DFT results

Crystal, expt., Theory, Spin moment of U [μB]
NaCl-type uranium nitride, "ordered moment = 0.75 μB (NaCl type, for U, 0 K, neutron diffraction)", vdW-DF-cx, 1.02